Computed values

Holes in the valence band of BaBi₂Se₄ (space group No. 63) was studied in HSE06 with spin–orbit coupling, where its Seebeck coefficient S at T = 900 K and doping concentration 1e+18 cm⁻³ equals -131 μV K⁻¹, its Seebeck coefficient S at T = 900 K and doping concentration 1e+19 cm⁻³ equals 110 μV K⁻¹, its Seebeck coefficient S at T = 900 K and doping concentration 1e+20 cm⁻³ equals 317 μV K⁻¹ and its Seebeck coefficient S at T = 900 K and doping concentration 1e+21 cm⁻³ equals 142 μV K⁻¹. Within r2SCAN with spin–orbit coupling, negative charge carriers (e⁻) in In(TeO₃)F (space group No. 14) is found to have a Seebeck coefficient S at T = 900 K and doping concentration 1e+18 cm⁻³ of -726 μV K⁻¹, a Seebeck coefficient S at T = 900 K and doping concentration 1e+19 cm⁻³ of -528 μV K⁻¹, a Seebeck coefficient S at T = 900 K and doping concentration 1e+20 cm⁻³ of -331 μV K⁻¹ and a Seebeck coefficient S at T = 900 K and doping concentration 1e+21 cm⁻³ of -141 μV K⁻¹.